Simulation summary

Task: estimate the r2SCAN meta-GGA result for Hf2MnFe (P4/mmm).
Answer: wavelength (dip in reflectance) 600 nm and reflectance (dip in reflectance) 37 %

Q: What does r2SCAN meta-GGA give for tetragonal Co1 Ge2 Sr1 Zn1 (I-4m2, #119)?
A: The volume is 18.9 Å³ per atom.